monoclinic Ga3PNSb [Cm]
functional: PBEsol
formation energy from the elements: -0.2 eV atom⁻¹

trigonal Sn3C2Ge [P3m1]
functional: PBE
formation energy from the elements: 0.8 eV atom⁻¹

Ga2AlP3 [C2221]
functional: PBE
formation energy from the elements: -0.5 eV atom⁻¹

GaB3N2P2 [Cm]
functional: r²SCAN+D3(BJ)
formation energy from the elements: -0.3 eV atom⁻¹

FeSe [P4/nmm]
functional: optB88-vdW
remark: not the ground state; doubtful: it includes the strain energy of another functional's geometry
formation energy from the elements: -0.1 eV atom⁻¹
experimental value: formation enthalpy -69 kJ/mol (298 K)

tetragonal GaGeSbSe4 [I-4m2]
functional: LDA
formation energy from the elements: -0.2 eV atom⁻¹

orthorhombic Pb2ZrTiO6 [Pmm2]
functional: PBEsol
formation energy from the elements: -2.5 eV atom⁻¹

Sn2SeTe3, 2D form
functional: r²SCAN
remark: doubtful: it includes the strain energy of another functional's geometry
formation energy from the elements: -0.1 eV atom⁻¹